Calculated properties

Calculations on hexagonal close-packed Rh (11-20) (9.5 Å thick film) with rev-vdW-DF2 yield a DOS within ~0.2 eV of E_F of 1.867 states/eV per atom.
Calculations on Co2Ge2Y (100) (I4/mmm) (7.8 Å thick film) with DFT-PBEsol yield a DOS within ~0.2 eV of E_F of 0.860 states/eV per atom.